DFT results

crystal & symmetry & method & remark & total magnetic moment per atom [μB per atom] \\
\hline
orthorhombic InIrZn & Pmmm, No. 47 & r2SCAN & - & 0.00 \\
trigonal H2Y3 & P-3m1, No. 164 & r²SCAN+rVV10 & - & 0.00 \\
monoclinic Ni7Rh3 & C2/m, No. 12 & r2SCAN & - & 0.88 \\
orthorhombic barium dibromide & - & r2SCAN & - & 0.00 \\
rhombohedral Ag3Pt2 & R-3m, No. 166 & r2SCAN & - & 0.00 \\
Ca4S3 & R-3m & optB86b-vdW & - & 0.00 \\
orthorhombic Cu2Sm2Tl & Cmmm, No. 65 & r2SCAN & 4f moments left out & 0.00 \\
α-SrSiO3 & C2/c & r²SCANh & - & 0.00 \\
trigonal GeMg7O12Zn4 & P3m1, No. 156 & r²SCANh & - & 0.00 \\
orthorhombic barium trisulfide (BaS3) & P2_12_12, No. 18 & r²SCAN+rVV10 & - & 0.00 \\
orthorhombic NiSiTa & Pnma, No. 62 & r2SCAN & - & 0.00 \\
orthorhombic S2Sc3Si & Immm, No. 71 & r2SCAN & - & 0.00 \\
hexagonal calcium hexaluminate (CaAl12O19) & P6_3/mmc, No. 194 & r2SCAN & - & 0.00 \\
rhombohedral PrS2Tl & R-3m, No. 166 & r²SCAN+rVV10 & 4f moments left out & 0.00 \\
rock-salt hafnium(IV) carbide & - & r²SCAN+rVV10 & - & 0.00 \\
monoclinic Au11GeSr & C2/m, No. 12 & r2SCAN & - & 0.00 \\